Formula, Space group, Case, Functional, Remark, Result
yttrium scandium indium nitride Y2Sc2InN5, C2/m, -, AM05, -, ΔEf -1.39 eV/atom
VNi, P4/mmm, -, DFT (PBEsol), -, average volume per atom 11.5 Å3/atom
Ca4Mg2As2BiSb, Cm, -, r2SCAN meta-GGA, -, harmonic mean of the directional hole effective masses 0.473 m_e
Sr4Bi3SbO14, C2/m, -, r2SCAN meta-GGA, -, electron band mass 0.31 m_e
Hf4ZrS9Se, P3m1, -, r2SCAN+D3(BJ), -, ΔEf -1.85 eV/atom
Li2MgSnTe4, I-4, -, DFT (PBEsol), -, lowest ω_opt(Γ) (< 0 if imaginary) 35.67 cm-1
intermetallic Cu2Ag, C2/m, -, vdW-DF2, -, N(E) within ~0.2 eV of EF 0.279 states/eV per atom
C8H20Cu2I2N4S4, P-1, 1 GPa, r2SCAN+D3(BJ), -, calculated density 2.498 g/cm³; mean distance to the closest neighbouring atom 1.280 Å; smallest first-neighbour distance of iodine 2.558 Å; maximum distance from I to its first-shell neighbors 2.633 Å; dilatation ΔV/V -6.068 %
VPtS3Se, Pm, constrained to the SnPtS3Se lattice, rev-vdW-DF2, -, net magnetization 0.18 μB per atom
zirconium iridium nickel silicide Zr2IrNi3Si4, P-4m2, biaxially strained by +1% in the (001) plane, rVV10, -, N(E) within ~0.2 eV of EF 0.394 states/eV per atom
Zr3NiLiCuAl3, P-62c, -, DFT (PBEsol), -, N(E) within ~0.4 eV of EF 0.640 states/eV per atom
La2BiTe, Fddd, -, HSEsol, -, computed band-gap energy 0.00 eV
YMn3Al3GaO12, R-3, 120° spin structure, HISS, -, net magnetization 0.01 μB per atom
orthorhombic URe2, -, biaxially strained by +1% in the (001) plane, r2SCAN meta-GGA, -, N(E) within ~0.4 eV of EF 1.502 states/eV per atom; E_strain 3.546 meV/atom; average of the two in-plane principal stresses (tension taken as positive) 2.863 GPa
intermetallic CoPt7, Fm-3m, biaxially strained by -1% in the (001) plane, DFT (PBEsol), -, calculated density 20.44 g/cm³; mean distance to the closest neighbouring atom 2.715 Å; smallest first-neighbour distance of platinum 2.715 Å; maximum distance from Pt to its first-shell neighbors 2.745 Å; lattice strain Δd/d0 of the (001) planes 1.202 %
H4Hg2As2BrCl, Pmm2, -, rev-vdW-DF2, -, computed band-gap energy 1.69 eV
Xe, Im-3m, -, PET-OMat-S+D3(BJ) (machine-learned potential), -, average volume per atom 63.7 Å3/atom
Mo2TiN, P63/mmc, -, SevenNet-0 (machine-learned potential), without LO-TO splitting, highest-frequency Γ mode without LO–TO splitting 558 cm-1
Ga6BP6Sb, R3m, -, SOGGA11, -, N(E) within ~0.4 eV of EF 0.090 states/eV per atom
rhombohedral BiAlO3, -, -, vdW-DF-C09, -, computed band-gap energy 2.78 eV
GaSbSe2Te, P3m1, -, rev-vdW-DF2, -, average volume per atom 26.2 Å3/atom
zirconium palladium silicide ZrPdSi, P63mc, -, WC, -, N(E) within ~0.2 eV of EF 0.278 states/eV per atom
romarchite (SnO), -, uniaxial strain ∥ [110]: -2.4%, LDA+SOC, -, N(E) within ~0.2 eV of EF 0.058 states/eV per atom
potassium aluminum fluoride K2AlF6, P-3m1, 15 GPa, DFT-LDA, -, average volume per atom 10.3 Å3/atom
intermetallic Ti2MoPt, P4/mmm, -, optB88-vdW, doubtful, mean Fermi speed 3.108 10⁵ m/s
Li2HCl, R-3m, biaxially strained by +3% in the (0001) plane, PET-OMat-S (machine-learned potential), without LO-TO splitting, highest-frequency Γ mode without LO–TO splitting 782 cm-1
Pb2HgS2Cl2, C2/m, -, rev-vdW-DF2, doubtful, c-axis lattice parameter 8.263 Å
W2Mo2P5As3, Cm, 6 GPa, r2SCAN meta-GGA, -, maximum distance from As to its first-shell neighbors 2.580 Å; dilatation ΔV/V -3.149 %
Rb2TaBr2I4, I4/mmm, -, TASK, "doubtful: a missing or small moment may come from starting with too little spin, or none", N(E) within ~0.2 eV of EF 0.496 states/eV per atom
NiPtAgCuGa4, Pmm2, -, DFT (PBEsol), -, N(E) within ~0.2 eV of EF 0.351 states/eV per atom
Sc2CoAlGe, C2/m, -, DFT (PBEsol), -, ΔEf -0.67 eV/atom
intermetallic FeNi2Al4, I4/mmm, -, vdW-DF, -, net magnetization 0.15 μB per atom